PBE run on Ti5CN4 (I4/m), Mo substituting for Ti (next to 2 C and 4 N), 1 in 15 finished: N(E) within ~0.4 eV of EF = 0.399 states/eV per atom
LAK run on HfReS2Se2 (P-6m2), neutral antisite S on the Se sublattice, calculated in a cell of 24 atoms finished: N(E) within ~0.4 eV of EF = 0.330 states/eV per atom
LDA run on TaMoN2 (P-3m1) finished: N(E) within ~0.4 eV of EF = 0.393 states/eV per atom
LAK run on FePt2Ni5 (P4/mmm) finished: N(E) within ~0.4 eV of EF = 0.778 states/eV per atom, spin polarisation in the vicinity of the Fermi level = -67.17 %, max. atomic spin moment ms = 3.317 Bohr magnetons
revPBE run on Ti2CN (R-3m), neutral antisite C on the N sublattice, calculated in a cell of 28 atoms finished: N(E) within ~0.4 eV of EF = 0.295 states/eV per atom
PBE run on Hf2Ta3C5 (C2/m), neutral H interstitial, 30-atom cell finished: N(E) within ~0.4 eV of EF = 0.248 states/eV per atom
revPBE run on LiAgTa2Te6 (C2/m) finished: N(E) within ~0.4 eV of EF = 0.232 states/eV per atom
PBE run on cadmium germanium nitride (R3m), In dopant on a Cd site, 1 of 7 replaced finished: N(E) within ~0.4 eV of EF = 0.079 states/eV per atom